compound; space group; theory; theoretical direct band gap [eV]
Zn2CdMgTeSe3; Cm; PBEsol+D3(BJ); 1.079